Calculated properties

## Cs2MgMn2Te4 (space group P4_2/nnm)
r²SCAN+rVV10 results
largest atom-resolved magnetic moment: 4.32 Bohr magnetons
saturation magnetic polarisation J_s: 0.00 T
energy of the lowest non-ferromagnetic order relative to the ferromagnetic state: -79 meV per magnetic atom

## CrRuF7 (space group P-1)
r²SCAN+U results
remark: the magnetic order is undecided
largest atom-resolved magnetic moment: 2.23 Bohr magnetons
saturation magnetic polarisation J_s: 0.11 T
energy of the lowest non-ferromagnetic order relative to the ferromagnetic state: -21 meV per magnetic atom

## NaFe(AsO4)(OH) (space group Cc)
r²SCAN+U results
largest atom-resolved magnetic moment: 4.01 Bohr magnetons
saturation magnetic polarisation J_s: 0.00 T
energy of the lowest non-ferromagnetic order relative to the ferromagnetic state: -65 meV per magnetic atom

## Zr2FeSb2 (space group Pmn21)
r2SCAN results
largest atom-resolved magnetic moment: 2.01 Bohr magnetons
saturation magnetic polarisation J_s: 0.00 T
modulus of the electron spin polarization P(E_F): 0.0 %
energy of the lowest non-ferromagnetic order relative to the ferromagnetic state: -21.5 meV per magnetic atom

## vanadium dioxide(M)
r²SCAN+U results
remark: the magnetic order is undecided
largest atom-resolved magnetic moment: 0.82 Bohr magnetons
saturation magnetic polarisation J_s: 0.39 T
energy of the lowest non-ferromagnetic order relative to the ferromagnetic state: 0.0 meV per magnetic atom

## Ba2CrUO6 (space group Fm-3m)
r²SCAN+U results
largest atom-resolved magnetic moment: 2.44 Bohr magnetons
saturation magnetic polarisation J_s: 0.00 T
energy of the lowest non-ferromagnetic order relative to the ferromagnetic state: -1 meV per magnetic atom

## FeSbO3 (space group R-3)
r²SCAN+rVV10 results
largest atom-resolved magnetic moment: 3.91 Bohr magnetons
saturation magnetic polarisation J_s: 0.00 T
energy of the lowest non-ferromagnetic order relative to the ferromagnetic state: -23 meV per magnetic atom

## NiCr3O6 (space group P1)
r²SCAN+U results
largest atom-resolved magnetic moment: 2.34 Bohr magnetons
saturation magnetic polarisation J_s: 0.73 T
energy of the lowest non-ferromagnetic order relative to the ferromagnetic state: -18.2 meV per magnetic atom